HSE06 on r2SCAN geometries gives an O atom (bonded to 4 In; 3.03 Å from the defect) (the higher in coupling of 2 such) at an O vacancy holding one H (charge +1; as H on metal; the missing O was bonded to 3 In and 1 Zn; nearest metals In at 2.0 Å, Zn at 2.5 Å, In at 2.6 Å, In at 2.8 Å and In at 3.0 Å) in amorphous In-Zn oxide (In:Zn = 5:1) (remark: such values missed their lab check; a learned potential made the glass) a quadrupole coupling C_Q of ¹⁷O of 2.54 MHz.
DFT (r2SCAN) predicts that an O atom (bonded to 3 Ga; 3.68 Å from the defect) at an O vacancy (charge +2; the missing O was bonded to 1 Ga and 3 Zn; nearest metals Zn at 1.8 Å, Ga at 2.0 Å, Zn at 2.8 Å, Zn at 2.8 Å and In at 3.5 Å) in InGaZnO₄ (amorphous, low density, 5.24 g/cm³) (remark: such values missed their lab check; a learned potential made the glass; includes a lasting rearrangement of the glass) has a quadrupole coupling C_Q of ¹⁷O of 6.15 MHz and a field-gradient asymmetry η of 0.23.
HSE06 on r2SCAN geometries predicts that an O atom (bonded to 4 In at 2.10 to 2.26 Å) (the higher in coupling of 2 such) in amorphous In-Ga-Zn oxide (In:Ga:Zn = 10:1:1) (defect-free, quenched sample 3) (remark: such values missed their lab check; a learned potential made the glass) has a quadrupole coupling C_Q of ¹⁷O of 2.19 MHz.
DFT (r2SCAN) gives an O atom (bonded to 1 In, 1 Ga and 1 Zn; 2.87 Å from the defect) at interstitial H (charge -1; as H on metal; nearest metals In at 1.7 Å, Ga at 2.5 Å, Ga at 2.6 Å, Zn at 3.2 Å and Ga at 3.3 Å) in amorphous indium gallium zinc oxide with an atomic ratio of In:Ga:Zn = 2:2:1 (remark: such values missed their lab check; a learned potential made the glass; usually not the lowest form at this charge; includes a lasting rearrangement of the glass; the sign means little, as η is near 1) a quadrupole coupling C_Q of ¹⁷O of 3.26 MHz and a field-gradient asymmetry η of 0.92.